First-principles data

Compound, Case, Functional, Remark, "lg(A/s⁻¹) for the forward reaction of the adsorbed reactant, T = 250 °C", log10(k/s⁻¹) from the adsorbed state at 250 °C
bare Ru(0001), "reaction [C4H11O3P]* + Ru(tmm)(CO)3 → [C4H11O3P]Ru(tmm)(CO)2* + CO (Ru(tmm)(CO)3 = tricarbonyl(trimethylenemethane)ruthenium) at a full inhibitor layer of butylphosphonic acid (bound by BuPO3H2 → PC4H10O3* + ½ H2; 5.7 per nm²), 1.57 nm² cell, gas at 10 Pa", transition-state theory on r2SCAN+rVV10, "not checked against measurements; from a constrained structure, not a true saddle; the reference layer relaxed to a lower form; with estimated vibrations", 12.5, -50.8
a-SiO2 (4.1 OH/nm²), "reaction O-H* + Mo(NMe2)4 → O-Mo(NMe2)3* + HNMe2 (Mo(NMe2)4 = tetrakis(dimethylamido)molybdenum) at a full inhibitor layer of acetic acid (bound by AcOH + OH* → C2H3O2* + H2O; 3.4 per nm²), 1.45 nm² periodic slab, gas held at 10 Pa", transition-state theory on r2SCAN+rVV10, "not checked against measurements; from a constrained structure, not a true saddle; one patch of a glass that a learned potential made; the slab has a lower form; with estimated vibrations", 13.1, 3.5